Crystal, Space group, Method, Remark, Enthalpy of mixing ΔH_mix from the Pm-3m end members Ti3AlN and Ti3InN [meV/atom]
Ti12AlIn3N4, "Im-3m, #229", optB88-vdW, doubtful: it includes the strain energy of another functional's geometry, 1.891
Ti6AlInN2, "P4/mmm, #123", MACE-MPA-0 (machine-learned potential), -, 1.919